PdTi₂Si₂ (P4/mbm, #127)
functional: r²SCAN
near-Fermi-level density of states (DOS, window half-width ≈ 0.4 eV): 0.532 states/eV per atom
modulus of rigidity (Hill average): 102.6 GPa
polycrystalline Young's modulus (Hill): 255.6 GPa
C11: 301.5 GPa
C12: 106.3 GPa
C13: 117.1 GPa

cubic GaP, substitutional selenium on the gallium site (Se_Ga), dopant: Se, 12.5%
functional: LDA
remark: doubtful
net spin magnetisation per cell: 0.363 Bohr magnetons
maximum spin magnetic moment on a single atom: 0.050 Bohr magnetons

Ga₃PtPd₄Ce₂ (P4̄m2, #115)
functional: MS0
remark: doubtful: the cells may be in different spin or electronic states, so their differences needn't come from the stated change
net magnetization: 0.18 μB per atom

mu-Co₇Ta₆, substitutional zinc on the cobalt site (Zn_Co) (6-fold site), 1 in every 28 substituted
functional: PET-OMat-S (machine-learned potential)
substitution energy E_sub: 0.10 eV

TaNbCo3Cu (R3m)
functional: PBEsol
near-Fermi-level density of states (DOS, window half-width ≈ 0.4 eV): 1.337 states/eV per atom

ordered In₀.₈Ga₀.₂P₀.₂As₀.₈ (010) surface (Cm, #8), thickness t = 8.4 Å
functional: HISS
ionization potential: 5.63 eV

LaCoPdSb2 (P4/nmm), (110) surface, 4.5 Å film
functional: vdW-DF2
calculated band gap Eg: 0.00 eV

GaInZn₂Sr (100) surface (I4mm, #107), thickness t = 4.4 Å
functional: BEEF-vdW
near-Fermi-level density of states (DOS, window half-width ≈ 0.2 eV): 0.672 states/eV per atom

InAg₂Au₆ (C2/m, #12)
functional: PBEsol
min. optical phonon freq. at Γ (imag. as negative): 45.84 1/cm

InZn₅Zr₆ (Immm, #71)
functional: HSE06
calculated band gap Eg: 0.00 eV

Ag2HfCl6 (P-31m)
functional: optB88-vdW
remark: doubtful
harmonic average of the effective mass of holes over crystal directions: 1.890 m0

ordered BeSi₀.₂₅Ge₀.₇₅P₀.₅Sb₀.₅As (P1, #1)
functional: r²SCAN
ΔH_mix relative to Be₂Ge₂PSbAs₂ (P1) and Be₂Si₂PSbAs₂ (P1): 0.261 meV per atom